DFT results

formula  symmetry  method  V/N [A^3/atom]
Ba₂ZrGeO₆  Fm3̄m, No. 225  r2SCAN meta-GGA  13.2
La2RhPd3Ga4  P-4m2  r2SCAN meta-GGA  19.3